Calculated properties

## 2H-AlN, vanadium-for-Al substitution, net spin 2 μB at charge 0 and 3 μB at charge -1
HSE06 results
remark: such barriers missed their lab check, and real ones can be far lower
activation barrier for capture of an electron at charge 0, Marcus model: 0.01 eV

## an O vacancy near the interface of SiO2 on the polar faces of GaN, 1.1 Å into the amorphous SiO2 from interface 2, the N face, (000-1), of GaN against SiO2, total charge 0, reaction: Si-Si + HF → Si-F + H-Si
HSE06 results
remark: one path at one site in one model; more than one step, with one saddle converged; not checked against measurements
saddle-point energy relative to the neutral site and HF at infinite separation: 1.73 eV

## a shorted capacitor of tetragonal (P4mm) PbZr0.5Ti0.5O3 (001) between Cu(001) electrodes, 16 cation planes thick, ending in (Zr,Ti)O2 below and PbO above, ordered alloy, fcc Cu strained to fit the film, single domain, polarized away from the top interface
r²SCAN+rVV10 results
remark: not checked against measurements; an interface reacted
internal electric field along the film normal (positive along the polarization): -1.9 MV/cm

## displacement of 2 H₂O from aqueous [Cd(C₂O₄)(H₂O)₄] by C₂O₄²⁻ to form [Cd(C₂O₄)₂(H₂O)₂]²⁻, ligand, in any protonation state: oxalate
ωB97M-V/SMD//B3LYP-D4 with no outer waters results
remark: this method missed its lab check; the method's mean absolute error on like measurements is 9.3 log units
common logarithm of the equilibrium binding constant at 25 °C: 9.4
standard reaction Gibbs energy at 25 °C: -53.9 kJ/mol

## reaction cyclo[C(CH₂)CCCHCH]* → cyclo[C(CH)CCCHCH]* + H* on Al-terminated D023-ZrAl₃(110)
harmonic transition-state theory on rev-vdW-DF2 results
remark: this method missed its lab check on barriers
log₁₀ of the forward rate constant k_f (s⁻¹) at 200 °C: 0.5
log₁₀ of the forward rate constant k_f (s⁻¹) at 300 °C: 2.7
log₁₀ of the forward rate constant k_f (s⁻¹) at 400 °C: 4.3
log₁₀(k_−1/s⁻¹), reverse step, per site with θ = 1 for each reacting adsorbate, T = 300 °C: 3.2

## F-Ge(111) surface with each top Ge atom singly terminated, etch step (*Ge)GeF3 + H2O(g) → *GeH + GeF3(OH)(g) (H2O breaking the last Ge-Ge back bond; once the site has reacted with 2 F2), 1.25 nm² cell
rev-vdW-DF2//r²SCAN+rVV10 results
remark: r2SCAN+rVV10 missed its lab check on barriers; a higher saddle may lie on the way; an adsorbed atom starts beneath the surface; other bonds change too
ΔE‡ relative to the adsorbed reactants: 0.84 eV
transition state energy E_TS referenced to the free reactants: 0.16 eV
largest forward energy span between any two states of the reaction profile, including desorption: 0.84 eV

## gaseous Ta(OH)3, name: trihydroxotantalum
binary-encounter-Bethe (BEB) theory on G0W0 levels//ωB97X-D3(BJ) results
remark: not checked against measurements
rate coefficient for ionization by electron impact (Maxwell–Boltzmann distribution, k_BT_e = 2 eV): 2.2e-15 m³/s
rate coefficient for ionization by electron impact (Maxwell–Boltzmann distribution, k_BT_e = 3 eV): 8.5e-15 m³/s
rate coefficient for ionization by electron impact (Maxwell–Boltzmann distribution, k_BT_e = 5 eV): 3.1e-14 m³/s
rate coefficient for ionization by electron impact (Maxwell–Boltzmann distribution, k_BT_e = 10 eV): 1.1e-13 m³/s

## cluster of 4 aluminum atoms on the otherwise adsorbate-free (110) face of rutile TiO₂, lowest form found, unreacted with the surface
rev-vdW-DF2 results
remark: the same calculation in r2SCAN+rVV10 missed its lab check; an atom lies within the surface; the lowest form lies wholly beneath the top layer; the intact adatom is only metastable; the program warned about an electronic state; depends on the slab's thickness
cluster binding energy per atom vs. separated adatoms on the surface (positive = bound): -0.46 eV
energy to remove one atom from the cluster as an isolated adatom: -0.70 eV

## initially bare Al(110), then modified (added F: 13.3 per nm²), recoil ejection of F from the surface, kick along the outward normal to the F atom, which has 1 F-Al bond to the surface and is outermost, 0.90 nm² cell at 0 K, one trajectory after a recoil of 9.392 eV
r²SCAN molecular dynamics results
net upward shift of the fluorine atom 5.65 fs into the trajectory: 0.54 Å
net upward shift of the fluorine atom 11.98 fs into the trajectory: 1.07 Å
net upward shift of the fluorine atom 18.04 fs into the trajectory: 1.50 Å
net upward shift of the fluorine atom 26.5 fs into the trajectory: 2.01 Å
net upward shift of the fluorine atom 36.17 fs into the trajectory: 2.51 Å
net upward shift of the fluorine atom 48.54 fs into the trajectory: 3.08 Å

## reaction Ir(cod)(Cp)* + O* → Ir(cod)* + cyclo[CH(O)CHCHCHCH]* on Ir(100), cod: 1,5-cyclooctadiene
RPBE//rev-vdW-DF2 results
remark: this method puts whole depositions too far uphill
reaction energy E_rxn, non-interacting separate adsorbates: -2.48 eV

## gaseous Ni(Me-amd)2, Me-amd: N,N'-dimethylacetamidinate
PW6B95-D3(BJ)//ωB97X-D3(BJ) results
singlet–triplet gap (E_T − E_S): 24.0 kJ/mol

## a free-standing (110) film of 6 cation layers cut from rutile (P42/mnm) TiO2, 2×1 cell, bare, doped with 1 Y for Ti and 1 interstitial H per 38 Å² cell, dopants in the second cation layer
r²SCAN on r²SCAN+rVV10 geometries results
remark: the same calculation in r2SCAN+rVV10 missed its lab check
segregation energy of Y dopants from mid-film sites (negative if energetically favourable): -0.198 eV per Y

## sinoite (Si₂N₂O), N–F complex (N_O–F_O), charge +1, spin 1/2, about Cs symmetry, nucleus: Si with 1 O at 1.62 Å and 3 N at 1.71 to 1.74 Å, 4.18 Å from the atom with the most spin, mean of 2 alike
PBEsol on HSE06 geometries results
remark: the isotropic part lacks core polarization
A_iso(²⁹Si): -3.75 MHz
anisotropic HF interaction constant b for ²⁹Si (defined by A∥ = a + 2b): -0.56 MHz

## 4H-SiC, Mg–B complex (Mg_Si–B_Si), 4H polytype, charge 0, spin 3/2, on the quasi-cubic site of Si and the quasi-cubic site of Si, about C1 symmetry, nucleus: Si with 4 C at 1.88 to 1.90 Å, 1.88 Å from the atom with the most spin
HSE06 results
remark: the ground state is unsure; the isotropic part lacks core polarization
A_iso(²⁹Si): 12.0 MHz
anisotropic HF interaction constant b for ²⁹Si (defined by A∥ = a + 2b): -0.36 MHz

## OsAl (Pm-3m), I migration by the interstitial mechanism, at rest I takes a site of Al and pushes that atom out
r²SCAN + harmonic transition-state theory results
remark: not checked against measurements; the lowest interstitial has a host atom off its site, which may take a high barrier to reach; the small cell strains the interstitial, raising its energy; the small cell strains the saddle, raising its energy; one saddle of the network is mostly a move of host atoms, with an assumed prefactor; most of the impurity would be trapped at vacancies, so a measured diffusivity would be lower; reaching this path from the most stable site may cost more
log10 diffusivity (m²/s, T = 100 °C): -23.5
log10 diffusivity (m²/s, T = 400 °C): -16.4
log10 diffusivity (m²/s, T = 800 °C): -13.1
apparent activation energy of the diffusion coefficient at 400 °C: 1.18 eV
log₁₀[D₀/(m² s⁻¹)] at 400 °C: -7.5

## hydroxylated m-HfO₂(-111) (2.3 terminal OH and 2.3 μ-OH per nm²), band of the Mo-C stretch of C bonded to Mo and O (the higher in wavenumber of 2 such; one mode per cell) at the reacting site after the step Mo(CO)6 → Mo(CO)5* + CO, 1.3 nm² cell
r²SCAN+rVV10 results
remark: not checked against measurements; the product may have lower forms
per-cell infrared absorption intensity for light polarized normal to the surface: 8.1 km/mol

## bare Cu2O(111), reaction AlMe3 → AlMe2* + Me* (dissociative adsorption), 1.24 nm² cell
r²SCAN+rVV10 results
remark: not checked against measurements; includes a rearrangement of the surface; the reference surface relaxed to a lower form
reactant adsorption energy (negative if bound): -2.44 eV

## cubic ZnS, Si interstitial defect (Siᵢ)
r²SCAN results
remark: the spin is unsure; a lower state may be missing; this charge state isn't settled
μ_Si in the PAW sphere at defect charge state q = -1: 0.18 μB

## reaction HfCp2Cl2* → HfCp2Cl* + Cl* on Hf/N-terminated HfN(100)
optB88-vdW//rev-vdW-DF2 results
remark: this method puts whole depositions too far uphill
reaction energy E_rxn, non-interacting separate adsorbates: -1.09 eV

## an extra Sn atom in amorphous TiO2, charge +4, mean over cells
r²SCAN+rVV10 on r²SCAN geometries results
remark: not checked against measurements; a learned potential made the glass; a lower path may be missing
overall barrier to travel 10 Å from the most stable position: 3.06 eV

## gaseous IrCp(CO)(py), name: carbonyl(cyclopentadienyl)(pyridine)iridium
G0W0@ωB97X-D3(BJ)//ωB97X-D3(BJ) results
remark: not checked against measurements
electron binding energy of occupied level 1, numbered downward from the highest with degenerate levels taken together: 5.9 eV
electron binding energy of occupied level 2, numbered downward from the highest with degenerate levels taken together: 6.9 eV
electron binding energy of occupied level 3, numbered downward from the highest with degenerate levels taken together: 7.8 eV
electron binding energy of occupied level 4, numbered downward from the highest with degenerate levels taken together: 8.4 eV
electron binding energy of occupied level 5, numbered downward from the highest with degenerate levels taken together: 9.2 eV
electron binding energy of occupied level 6, numbered downward from the highest with degenerate levels taken together: 9.7 eV

## amorphous indium zinc oxide with an atomic In:Zn ratio of 1:3, O atom (bonded to 1 In and 3 Zn at 1.95 to 2.11 Å), defect-free, quenched sample 7
HSE06 on r²SCAN geometries results
remark: such values missed their lab check; a learned potential made the glass
oxygen-17 quadrupolar coupling C_Q: -1.73 MHz

## amorphous In-Ga oxide (In:Ga = 1:2), O atom (bonded to 3 Ga; 2.99 Å from the defect) at an O vacancy with one H 4.3 Å away (charge +1; as H on metal; the missing O was bonded to 1 In and 2 Ga; the metals nearest to the vacant site are Ga at 1.9 Å, In at 2.0 Å, Ga at 2.3 Å, In at 2.9 Å and Ga at 3.5 Å)
r²SCAN results
remark: not checked against measurements; a learned potential made the glass; without the cell's charged background, about 0.2 eV higher per unit of positive charge; with the core hole its sign may differ
O 1s XPS binding energy shift (initial-state approximation) referenced to the mean of all O sites in the defect-free film: 0.04 eV
O 1s binding energy shift in the initial-state approximation, relative to the same atom without the defect: -0.01 eV

## alpha-Al2O3 (R-3c), Rh on Al's site, charge +1, spin 1/2, about C1 symmetry, nucleus: Al with 6 O at 1.82 to 2.05 Å, 2.7 Å from the atom with the most spin
DD-PBE0 on HSE06 geometries results
²⁷Al quadrupolar coupling constant: 6.51 MHz
net unpaired spin inside the atomic Voronoi polyhedron: 0.001 electrons

## interstitial O in amorphous In-Ga-Zn oxide (In:Ga:Zn = 2:3:1), mean over sites
DD-PBE0 results
remark: a learned potential made the glass; not checked against measurements; it may sooner change its charge at some sites; a lower hop is often missed
lowest single-hop barrier (charge -2, the spare oxide ion moves on): 0.86 eV

## magnesium and zirconium co-doped AlN, hexagonal BN-like polymorph with planarity enforced, 16.7% and 16.7% of cation sites respectively, clamped to the wurtzite phase's (0001) plane at -2% biaxial strain, one quasi-random Al32Mg8Zr8N48 cell
HSE06 on r²SCAN+rVV10 geometries results
remark: this method missed its lab check
computed electronic band gap (counting any defect levels): 1.79 eV

## amorphous In-Ga oxide (In:Ga = 1:5), O atom (neighbours Ga at 1.88 Å (which has 5 O), Ga at 1.89 Å (5 O), Ga at 1.98 Å (4 O); 2.93 Å from the defect) at an O vacancy (charge 0; the missing O was bonded to 3 Ga; nearest metals Ga at 1.4 Å, Ga at 1.7 Å, Ga at 2.8 Å, Ga at 3.1 Å and Ga at 3.3 Å), 1 eV broadening, energy scale calibrated to ZnO's measured peak
r²SCAN with a full core hole results
remark: not checked against measurements; a learned potential made the glass; includes a lasting rearrangement of the glass
X-ray absorption cross-section σ at O K-edge peak 1 of 4: 0.83 Mb
O K-edge XAS peak cross-section (peak 2 of 4): 0.66 Mb
peak absorption cross section σ_peak at the oxygen K edge (3rd peak out of 4): 0.88 Mb
O K-edge absorption cross section at the 4th of 4 peaks: 0.90 Mb

## amorphous multicomponent oxide with In, Ga and Zn cations in a mole ratio of 3:1:2, O atom (bonded to 2 In and 1 Ga; 3.56 Å from the defect) at an O vacancy holding one H (charge -1; as H on metal; the missing O was bonded to 1 In and 3 Zn; nearest metals Zn at 1.7 Å, Zn at 1.9 Å, In at 2.0 Å, Zn at 2.1 Å and Zn at 3.3 Å)
HSE06 on r²SCAN geometries results
remark: such values missed their lab check; a learned potential made the glass; it may ionize in a larger cell; metals trap two of the electrons, and in HSE06 such forms are almost never as stable as charge +1
oxygen-17 quadrupolar coupling C_Q: 5.29 MHz

## cubic Sc2O3 (Ia-3), N on O's site, net spin 2 μB at charge +3 and 1 μB at charge +2
DD-r²SCAN results
remark: one charge is never the lowest (negative U)
(2+/3+) thermodynamic transition level above the valence band edge: 1.67 eV
(2+/3+) thermodynamic transition level below the conduction band edge: 5.04 eV

## the reaction Cu(P(CH3)3)* → Cu* + P(CH3)3* on Al/Cu-terminated η2-CuAl(001) (axes b < c < a)
rev-vdW-DF2 results
remark: this method puts whole depositions too far uphill
reaction energy E_rxn, non-interacting separate adsorbates: 0.34 eV

## wurtzite Ga₀.₆₇Sc₀.₃₃N(0001) capacitor with Hf(0001) electrodes under short-circuit boundary conditions, 8 cation planes thick, ordered alloy with zigzag chains of the rarer cation, hcp Hf strained to fit the film, single domain, planes counted from the interface that the polarization points away from
r²SCAN+rVV10 results
remark: not checked against measurements; an interface reacted
average Bader charge of the cations in cation plane 1: 0.27 e
average Bader charge of the cations in cation plane 2: 1.65 e
average Bader charge of the cations in cation plane 3: 1.69 e
average Bader charge of the cations in cation plane 4: 1.70 e
average Bader charge of the cations in cation plane 5: 1.70 e
average Bader charge of the cations in cation plane 6: 1.70 e

## solid Dy(C9H19O4Si2)3(py) (C9H19O4Si2 has SMILES C[Si](C)(C)OC(=O)C=C([O-])O[Si](C)(C)C), molecular crystal, space group C2/c, 4 formula units per primitive cell
rev-vdW-DF2 results
remark: this method missed its lab check on differences between like compounds; the crystal wasn't fully relaxed; this functional's sublimation energies depend on the pseudopotentials
static-lattice sublimation energy: 210.4 kJ/mol
subl. enthalpy (298 K, ΔE_static − 2RT approximation): 205.4 kJ/mol
crystal dissociation energy into unrelaxed monomers: 231.5 kJ/mol
negative of the intramolecular strain energy in the crystal: -21.1 kJ/mol